Simulation summary

crystal	space group	case	method	remark	highest zone-center phonon frequency [cm⁻¹]
monoclinic Sr6AsN	C2/m	-3% [100] uniaxial strain	PBEsol	without LO-TO splitting	285
orthorhombic YRhC2	Amm2	-1% [010] uniaxial strain	HSE06	without LO-TO splitting	1497
TiPdGe	P63/mmc	-	PET-OMAD-S (machine-learned potential)	without LO-TO splitting	264
tetragonal SnSiAs2	I-42d	-	r2SCAN	without LO-TO splitting	389
orthorhombic ZrV3C2N2	Pmmm	-	PBEsol	without LO-TO splitting	740
monoclinic In6P4SbAs	Cm	under biaxial strain of +3% in the (010) plane	r2SCAN	without LO-TO splitting	301
tetragonal Be2SSe	P-4m2	under biaxial strain of -1% in the (100) plane	r2SCAN	without LO-TO splitting	639
trigonal BaSrCd2Zn2	P-3m1	-	PBEsol	without LO-TO splitting	139
ZrTe	P-6m2	+2.4% biaxial strain in the (10-10) plane	HSE06	without LO-TO splitting	202
rhombohedral InGa2AlAs4	R3m	-	LDA	without LO-TO splitting	368
orthorhombic Ca2ZnO3	Pnma	-	r2SCAN	without LO-TO splitting	575
rhombohedral Ca2Rh3Al	R-3m	-	PBEsol	without LO-TO splitting	350
cubic MnAu2Ga	Fm-3m	-	HSE06	without LO-TO splitting	170
tetragonal Ca2HgNAs	P4/mmm	-	HSE06	without LO-TO splitting	545
orthorhombic GaAl5P3Sb3	Pmm2	-	PBEsol	without LO-TO splitting	414
orthorhombic La3Bi2S	Immm	-	PBEsol	without LO-TO splitting	205
hexagonal Sc4C2SbAs	P-6m2	-	PBEsol	without LO-TO splitting	550
tetragonal BaCu2O2	I41/amd	-	PBEsol	without LO-TO splitting	610
PbNb2O6	C2/m	-	PBEsol	without LO-TO splitting	817
orthorhombic CdHgZnSe3	Pmm2	-	PET-OMat-S (machine-learned potential)	without LO-TO splitting	204
rhombohedral PtAl4	R-3m	-	EAM (force field)	doubtful: it relaxed to a cell whose proportions differ from the given one's by over 8%; without LO-TO splitting	303
tetragonal HgZnSi2P4	I-4	-	PET-MAD-S 1.6+D3(BJ) (machine-learned potential)	without LO-TO splitting	488
tetragonal Tl2SeI4	I4/mmm	-	PET-OMAD-S (machine-learned potential)	without LO-TO splitting	153
Al4AsSe3	I4/mmm	on the lattice of Al4AsS3	SevenNet-0 (machine-learned potential)	without LO-TO splitting	306